* In2GaP2Sb (Cm, #8): WC theoretical energy gap 0.00 eV
* CsNaPdH2 (I4mm, #107): DFT (r2SCAN) theoretical smallest valence-to-conduction band gap at the same k-point 1.163 eV
* monocalcium aluminate (P21/m, #11), (001) in-plane biaxial strain of -0.8%: DFT (PBEsol) strain energy 1.635 meV/atom, avg. in-plane stress (+ = tension) -3.212 GPa
* GaAl2N3 (Imm2, #44), under an applied pressure of 12 GPa: PET-MAD-S 1.6 (machine-learned potential) mean atomic volume 10.2 Å³ per atom